DFT results

When rhombohedral RbCd4P2Bi [R-3m] is calculated with AM05, the electronic DOS in a window of about ±0.2 eV centered on the Fermi energy is 0.133 states/eV per atom.
When orthorhombic CaMgAuAl [Cmc21] is calculated with DFT-HSE06, the electronic DOS in a window of about ±0.2 eV centered on the Fermi energy is 0.374 states/eV per atom.
We ran rev-vdW-DF2 on monoclinic Y4PAsBiSb [P2/m] and found that its electronic DOS in a window of about ±0.2 eV centered on the Fermi energy is 0.163 states/eV per atom.
When In2SbTe [P4/mmm] is calculated with DFT-r2SCAN, the electronic DOS in a window of about ±0.2 eV centered on the Fermi energy is 0.311 states/eV per atom, the average band velocity magnitude at EF is 10.26 10⁵ m/s, the intraband plasma frequency ωp (isotropic average) is 5.861 eV, the in-plane Drude plasma frequency is 5.885 eV, the Drude ħω_p (c-axis component) is 5.813 eV and the direction-averaged ρλ is 16.84 10⁻¹⁶ Ω m².
We ran DFT (LDA) on orthorhombic Ru5Cu3 [Amm2] and found that its electronic DOS in a window of about ±0.2 eV centered on the Fermi energy is 1.117 states/eV per atom.
When TiVCSi [P-3m1] is calculated with rSCAN, the electronic DOS in a window of about ±0.2 eV centered on the Fermi energy is 0.409 states/eV per atom.
When hexagonal TaRu3 [P63/mmc] is calculated with DFT-r2SCAN, the electronic DOS in a window of about ±0.2 eV centered on the Fermi energy is 1.135 states/eV per atom.
We ran mBEEF on MgGa2Al2 [I4/mmm] and found that its electronic DOS in a window of about ±0.2 eV centered on the Fermi energy is 0.290 states/eV per atom.
We ran r2SCAN+rVV10 on tetragonal Hf2FeRh [P4/mmm] and found that its electronic DOS in a window of about ±0.2 eV centered on the Fermi energy is 0.509 states/eV per atom, its average band velocity magnitude at EF is 4.718 10⁵ m/s, its spin polarization near the Fermi level is 40.09 % and its largest single-site spin moment (m_max) is 1.525 μB.
When CaHf2Ir2 [I4/mmm] (on the lattice of CaNb2Ir2) is calculated with DFT-HSE06, the electronic DOS in a window of about ±0.2 eV centered on the Fermi energy is 0.537 states/eV per atom.
When trigonal PtCuSb2 [P-3m1] (using the NiCuSb2 cell parameters) is calculated with rSCAN, the electronic DOS in a window of about ±0.2 eV centered on the Fermi energy is 0.314 states/eV per atom.
When tetragonal WCo3Al2 [P4/mmm] ((001)-plane biaxial strain: +1.5%, cell clamped out of plane) is calculated with DFT-PBEsol, the electronic DOS in a window of about ±0.2 eV centered on the Fermi energy is 0.502 states/eV per atom, the strain-induced change in total energy is 8.743 meV atom⁻¹ and the ⟨σ∥⟩ (tension positive) is 7.630 GPa.